Calculated properties

RPBE gives W diffusion along the Mo(110)/Ta-terminated WC-type TaN(0001) coincidence interface (matched at 15:14 surface cells, rotated by 0.4°, TaN strained by 1.4% and -0.7%) (remark: the same calculation in r2SCAN missed its lab check; an idealized interface) an energy of substitutional W above the most favourable W configuration there of 0.00 eV and a relative stability of the W_Mo–V_Mo pair (energy above the most stable W state there) of 2.64 eV.